First-principles data

WSi (Cmmm) / PBEsol / theoretical density 12.38 g/cm3 / mean nearest-neighbour (NN) spacing 2.540 Å / lattice parameter along the a axis 3.224 Å / b-axis lattice constant 4.494 Å / c-axis lattice parameter 3.926 Å / average distance from the Si site to its 14 nearest neighbors 2.829 Å